Computed values

Task: estimate the rev-vdW-DF2 result for CH3NCH on Ni(111).
Answer: shortest bond from adsorbate C to surface Ni 1.86 Å, shortest bond from adsorbate N to surface Ni 1.92 Å, C-H bond length within the adsorbate 1.10 Å and longest C-N bond length within the adsorbate 1.47 Å

Task: estimate the rev-vdW-DF2 result for CH3N(CH)CCHN(CH2)CH2 adsorption on Ni-terminated δ-Ni2Si(100), axes ordered b < a < c.
Answer: shortest bond from adsorbate C to surface Ni 1.95 Å, longest C-N bond length within the adsorbate 1.47 Å and C-C bond length within the adsorbate 1.44 Å

Task: estimate the rev-vdW-DF2 result for CH2CCHCC on Al/Ni-terminated NiAl(110).
Answer: shortest bond from adsorbate C to surface Ni 1.96 Å, shortest bond from adsorbate C to surface Al 1.98 Å, longest C-C bond length within the adsorbate 1.46 Å and longest C-H bond length within the adsorbate 1.10 Å